DFT results

When AuHO (Aem2, no. 39) is calculated with PBE+D3 (remark: doubtful: the gap is so narrow that the bands may be inverted), the mean electron mass is 0.72 m_e. When SnSi2O6 (C222, no. 21) is calculated with DFT-PBEsol, the volume is 16.2 Å³/atom. We ran PET-MAD-S 1.6 (machine-learned potential) on HfScB2 (Pmc2_1, no. 26) (remark: without LO-TO splitting) and found that its top optical phonon is 651 cm-1. When ThBiTe (P4/nmm, no. 129) is calculated with DFT-PBEsol, the density of states within about 0.2 eV of the Fermi level is 0.478 states/eV per atom, the shear modulus (Hill average) is 30.42 GPa, the Young's modulus (Hill average) is 80.29 GPa, the elastic constant C11 is 105.1 GPa, the elastic constant C12 is 80.07 GPa and the elastic constant C13 is 43.57 GPa.